Within SCAN, Zn₂CdMgSi₂O₈ (C2, No. 5) (biaxially strained by -0.5% in the (010) plane) is found to have an average electron effective mass of 0.36 m_0. Within DFT (PBEsol), Al₂InN₃ (Cmc2₁, No. 36) ([001] axis strained uniaxially by +0.75%) is found to have an average electron effective mass of 0.23 m_0. Within mBJ, ZnPbO₂ (P4mm, No. 99) is found to have an average electron effective mass of 0.72 m_0. YLaO₃ (P3m1, No. 156) was studied in r²SCAN+rVV10, where its average electron effective mass equals 0.98 m_0.